Calculated properties

| crystal | case | functional | remark | result |
|---|---|---|---|---|
| amorphous InGaZnO_x (In/Ga/Zn molar ratio 1/3/2) | O atom (bonded to 1 In, 1 Ga and 1 Zn at 1.81 to 2.09 Å), undefected host, quenched structure no. 4 | DFT (r2SCAN) | such values missed their lab check; a learned potential made the glass | C_Q(¹⁷O) 5.01 MHz; EFG asymmetry parameter η 0.21 |
| a-HfO₂ (6.7 OH/nm²) | reaction HfCl4 → HfCl3* + Cl* at a full inhibitor layer of ethanethiol (bound by EtSH + OH* → C2H5S* + H2O; 3.3 per nm²), in-plane cell area 1.19 nm², pressure of the gas 10 Pa | transition-state theory on r2SCAN+rVV10 | not checked against measurements; from a constrained structure, not a true saddle; one patch of a glass that a learned potential made; the top may be a constrained point on the way into the layer; with estimated vibrations | log₁₀ of the Arrhenius prefactor for the surface reaction starting from the adsorbed state, in s⁻¹, at 250 °C 13.1; log10 of the surface reaction rate constant relative to the adsorbed state, k in s⁻¹, T = 250 °C 2.1 |
| amorphous HfO₂ capacitor with TiN(001) electrodes | O atom (bonded to 1 Al at 1.84 Å and 2 Hf at 2.01 to 2.15 Å; bonded to the added Al; 4.4 Å into the amorphous HfO2 from the electrode's outer plane) at Al on N's site (2.6 Å into the amorphous HfO2 from the electrode's outer plane) in a stack | r2SCAN ΔSCF | atoms' shifts narrowly missed their lab check; one small model of the interface; the stack has a lower, rebuilt form; includes a wider rearrangement of the stack; atoms move off their sites; the oxide's binding energies are probably too high | O 1s binding energy relative to the Fermi level, calibrated to one measured line 531.96 eV |
| fluorine substituting for oxygen in amorphous indium gallium zinc oxide (In:Ga:Zn = 2:1:3) | at an O site with original In–O bond lengths of 2.15, 2.18, 2.22 and 2.28 Å | DFT (r2SCAN) | a learned potential made the glass; not checked against measurements; one site in one model; in a larger cell the conduction band may take its electrons; includes a lasting rearrangement of the glass | (+/−) thermodynamic transition level below the conduction band edge -1.33 eV |
| gas-phase dissociative electron attachment e⁻ + SiCl2(OtBu) → SiCl2⁻ + OtBu | - | ωB97M-V//ωB97X-D3(BJ) | not checked against measurements | E_th (thermochemical, 0 K) 1.88 eV |
| the gas-phase silylation CuCl + Si2H6 → Cu(SiH3) + SiH3Cl | - | ωB97M-V//ωB97X-D3(BJ) | not checked against measurements | molar reaction enthalpy Δ_rH at T = 298 K -27.1 kJ/mol; ΔG of reaction at 100 °C and 1 bar -28.9 kJ/mol; ΔG of reaction at 200 °C and 1 bar -29.3 kJ/mol; ΔG of reaction at 300 °C and 1 bar -29.6 kJ/mol; ΔG of reaction at 400 °C and 1 bar -29.8 kJ/mol |
| bare C54-phase TiSi₂(001) | reaction BuSH → SBu* + H* (by S-H scission; BuSH = butanethiol), 1.57 nm² of surface per supercell | r2SCAN+rVV10 | the slab has a lower form | net Bader charge of the reacting Ti atom at the TS 1.33 e; net Bader charge of the reacting S atom at the TS -0.35 e; net Bader charge of the reacting H atom at the TS -0.05 e |
| amorphous InGaZnO_x (In/Ga/Zn molar ratio 5/1/6) | O atom (neighbours Zn at 1.87 Å (which has 4 O), Zn at 1.96 Å (4 O), In at 2.10 Å (5 O); H at 2.27 Å; 2.27 Å from the defect) at interstitial H (charge 0; as H on metal; nearest metals Zn at 1.8 Å, Zn at 1.8 Å, In at 2.1 Å, Zn at 2.9 Å and In at 3.5 Å) | HSE06 on r2SCAN geometries | a learned potential made the glass; the structure isn't a minimum in HSE06; this form is never the stable one in HSE06 | isotropic hyperfine interaction constant of the ¹⁷O nucleus -25.2 MHz; principal value of A(¹⁷O) with the smallest magnitude -0.6 MHz; intermediate-magnitude principal component of the oxygen-17 hyperfine interaction -0.9 MHz; ¹⁷O hyperfine coupling A_zz (largest-magnitude principal value) -74.1 MHz |
| elementary step CCHCHC* → 2CHC* on the Ru(10-15) surface | - | optB88-vdW//rev-vdW-DF2 | the same calculation in rev-vdW-DF2 missed its lab check | forward activation barrier from the adsorbed reactant 0.84 eV |
| neutral Se atom interacting with a neutral Os atom in vacuum | lowest-energy state found, classical scattering from the repulsive branch, as a function of c.m. collision energy | scalar-relativistic PBE0 | not checked against measurements | cross section for momentum transfer at an energy of 100 eV 4.72 Å²; cross section for momentum transfer at an energy of 300 eV 3.11 Å²; cross section for momentum transfer at an energy of 1000 eV 1.76 Å²; cross section for momentum transfer at an energy of 3000 eV 0.982 Å² |
| the gas-phase reaction InBr3 + H2O → InBr2(OH) + HBr | - | r2SCAN-D4//PBE0-D3(BJ) | not checked against measurements | ΔH(298 K) of reaction 95.6 kJ/mol |
| the gas-phase dissociative electron attachment e⁻ + Ta(NtBu)(NH2) → Ta(NtBu)⁻ + NH2 | - | r2SCAN-D4//ωB97X-D3(BJ) | not checked against measurements | E_th (thermochemical, 0 K) 3.54 eV |
| Zr_Mo in free-standing monolayer 2H-MoSe₂ | - | hybrid DFT (HSE06) | such sites, shapes and spins missed their lab check | Bader net charge on zirconium in charge state -1 1.79 e; μ_spin, net, at charge -2 0.0 μ_B; d_NN(Zr–Se), q = -2 2.63 Å; Bader net charge on zirconium in charge state -2 1.78 e |
| rhombohedral yttrium oxide fluoride | P substituting for F (PF) | DD-RSH-CAM | an unsure finite-size correction; the host's gap may be too wide | (6+/4+) thermodynamic transition level above the valence band edge 3.81 eV; (6+/4+) thermodynamic transition level below the conduction band edge 4.71 eV |
| rearranged form of fluorinated rutile TiO2(110), with terminal F and bridging F, after replacing 1.7 O per nm² by 2 F each | removal of one surface atom as TiF4(g), periodic surface cell, 1.15 nm² in area | HSE06//r2SCAN+rVV10 | not checked against measurements; a rebuilt layer, which a real surface needn't reach; an upper bound; sensitive to the slab's thickness | removal energy of the most easily removed site found, with surface species providing any ligands 1.66 eV |
| N in-diffusion at Al-terminated RuAl(100) | N_ads → N_sub for the weakest-bound of 7 adatoms per cell (9.8 atoms nm⁻²), minimum-energy sites, subsurface site taken within the first 2.15 Å, coadsorbates staying on the surface | r2SCAN+rVV10 on rescaled rev-vdW-DF2 geometries | not checked against measurements | effective barrier for the overall process, ZPE not included 3.58 eV |